Ga<sub>3</sub>BAsBi<sub>3</sub> in Cm / HSE06 / energy of mixing from Ga4AsBi3 and B4AsBi3 in the I-42m structure 53.66 meV/atom